First-principles data

With hybrid DFT (HSE06), we obtain for orthorhombic Al3 Bi2 Ga1 N2 in Cmm2, orthorhombic an average DOS within approximately ±0.2 eV of the Fermi level of 0.191 states/eV per atom. With DFT (LDA), we obtain for Ge2Si3 in Imma (remark: doubtful: it includes the strain energy of another functional's geometry) a ΔHf of 0.02 eV per atom. With DFT (r2SCAN), we obtain for hexagonal Al1 As1 H1 Na1 in P6_3mc, hexagonal (+1% uniaxial strain along [11-20]) a lowest zone-centre optic mode frequency (negative when imaginary) of 59.30 cm^-1, a mean electronic dielectric constant ε∞ of 5.760 and a polarization-averaged long-wavelength refractive index of 2.400. Calculations on monoclinic Cd2 Cs4 S1 Se3 in Cm, monoclinic with DFT (r2SCAN) yield a me* of 0.29 m₀.